First-principles data

With PBEsol, we obtain for cubic double perovskite Ba2ScTaO6 a ΔHf of -3.30 eV/atom.
With r2SCAN+rVV10, we obtain for Sc2CI2 [P-3m1] a ΔHf of -1.10 eV/atom.
Calculations on Rb2HgSe2 [Ibam, orthorhombic] with HSE06 yield a calculated smallest direct band-gap energy Eg,dir of 2.16 eV.
With HSE06, we obtain for AgGa5Te8 [P-42m, tetragonal] a calculated smallest direct band-gap energy Eg,dir of 1.08 eV.
Calculations on Ba2MnZn2P2O2 [I4/mmm, tetragonal] with r²SCAN yield a calculated E_gap of 0.00 eV.
With r2SCAN+rVV10, we obtain for BaMg5Sb4 [I-4m2] a cell volume per atom of 29.8 Å³/atom.
With r2SCAN+rVV10, we obtain for Rb2HgSe [Fm-3m, cubic] a modulus of rigidity (G) of 11 GPa and a tensile modulus of 28 GPa.
With r²SCAN, we obtain for Ti2Ni5Pt [C2/c, monoclinic] a magnetic moment of 0.00 μ_B/atom.
Calculations on titanium nitride fluoride [I4_1md, tetragonal] with r²SCAN yield a calculated density of 3.62 g/cm^3 and an E_coh of 5.80 eV/atom.
With r2SCAN+U, we obtain for AgNiF4 [P21/c] a ΔHf of -1.80 eV/atom.
With r²SCAN, we obtain for URhPtGaSi [Cmme, orthorhombic] a magnetic moment of 0.00 μ_B/atom.
Calculations on Rb2CuCrCl6 [P-3m1, trigonal] with r²SCAN yield a magnetic polarization (J = μ_0M) from r2SCAN of 0.00 T.
With r²SCAN, we obtain for MnCo4Ga2Al [I4/mmm, tetragonal] a calculated density of 8.24 g/cm^3, an E_coh of 4.19 eV/atom and a density of states at the Fermi level of 0.67 per eV per atom.
Calculations on NiFe2WN4 [I-42m, tetragonal] with r²SCAN yield a cell volume per atom of 11.2 Å³/atom.
Calculations on Fe2Cr2O9 [R-3, rhombohedral] with r2SCAN+U yield a magnetic moment of 0.00 μ_B/atom.
Calculations on MnGeAs2 [I-42d] with r²SCAN yield a maximum magnetic moment on an individual atom of 4.09 μ_B, a net magnetization of 0.00 T and a ferromagnetic stabilization energy relative to the lowest competing magnetic order of -126.8 meV per magnetic atom.